{"compound": "vapor-phase Co(SiCl3)(CO)3 splitting into neutral Co(CO)3 and SiCl3 fragments", "method": "B2GP-PLYP-D3(BJ)//ωB97X-D3(BJ)", "remark": "not checked against measurements; the double hybrid and the other functionals disagree; spin-contaminated", "bond dissociation energy (BDE) at 0 K [eV]": 3.94}
{"compound": "Al(C2H5)3 adsorbed on Al/Ni-terminated NiAl(110) precovered with 3.2 C2H5 per nm²", "system": "0.94 nm² cell", "method": "rev-vdW-DF2", "closest Al(ads)–Ni(surf) contact [Å]": 2.57, "shortest Al(adsorbate)–Al(surface) bond length [Å]": 2.73, "closest C(ads)–Al(surf) contact [Å]": 2.32, "maximum Al-C bond length within the adsorbate [Å]": 2.18, "d_max(C-C) within the adsorbate [Å]": 1.54}
{"compound": "InF3(01-12) slab", "system": "ligand transfer F* + AlCl(CH3)2 → Cl* + AlF(CH3)2, which hands Cl to a top In atom (originally bonded to 6 F), cell area 1.17 nm²", "method": "r2SCAN+rVV10", "remark": "the saddle may be that of another motion", "atomic charge of the reacting In atom at the transition state from Bader analysis [e]": 2.15, "atomic charge of the reacting F atom at the transition state from Bader analysis [e]": -0.83, "atomic charge of the reacting Al atom at the transition state from Bader analysis [e]": 2.45, "atomic charge of the reacting Cl atom at the transition state from Bader analysis [e]": -0.68}
{"compound": "BuNH2 adsorbed on hydroxylated anatase TiO2(001), with 4.7 terminal OH per nm²", "system": "coverage 0.78 per nm², reacted: C4H12N (with H from the surface, unbound)", "method": "ωB97M-V//r2SCAN+rVV10", "remark": "not checked against measurements; the real surface's reconstruction is left out; other products may be lower", "ΔE_ads, reactive, from the gas phase (exothermic < 0) [eV]": -1.30}
{"compound": "amorphous SiO2 bearing 4.1 OH groups per square nanometer", "system": "C atom (in C2H5Al; bonded to 2 H, C and Al) of the adsorbed product of the step O-H* + O-AlEt2* → (O)2AlEt* + C2H6 (earlier: AlEt3 monomer binds at O-H and loses Et as C2H6), adsorption density 0.69 nm⁻²", "method": "PBEsol ΔSCF on r2SCAN+rVV10 geometries", "remark": "its lab check passed, but had no case like this; one small patch, and a learned potential made the glass; the surface is metastable, as it has a lower form; the product may have lower forms", "C 1s binding energy (referenced to the vacuum level of the adsorbate-free surface, calibrated to one measured line) [eV]": 290.20}
{"compound": "3C-SiC", "space_group": "F-43m", "system": "I on C's site, charge +3, no free-carrier scattering, 1e20 defects/cm³", "method": "HSE06 (partly with r2SCAN force constants) + T-matrix and Boltzmann transport", "remark": "the same calculation in r2SCAN missed its lab check on dopants that give free carriers; may not be converged in the phonon mesh; from a small supercell, whose images affect the defect strongly", "phonon thermal conductivity at 300 K with the defect's mass mismatch but unchanged force constants [W/m·K]": 194}
{"compound": "isolated neutral Ti–In atom pair", "system": "ΔE = E_pair − ΣE_atom, lowest electronic state identified", "method": "scalar-relativistic MP2", "remark": "not checked against measurements", "potential energy of interaction with the atoms 1.3 Å apart [eV]": 45.42, "potential energy of interaction with the atoms 1.4 Å apart [eV]": 30.80, "potential energy of interaction with the atoms 1.5 Å apart [eV]": 21.01, "potential energy of interaction with the atoms 1.6 Å apart [eV]": 14.79, "potential energy of interaction with the atoms 1.8 Å apart [eV]": 6.603, "potential energy of interaction with the atoms 2 Å apart [eV]": 2.560}
{"compound": "CHCHCH2O(ads) → CCHCH2O(ads) + H(ads) on the Co(0001) surface", "method": "RPBE//rev-vdW-DF2", "remark": "not checked against measurements", "reaction energy with each species adsorbed separately [eV]": -0.22}